Simulation summary

## SrIn5 [P6/mmm]
OFR2 results
atomic volume: 26.9 Å^3/atom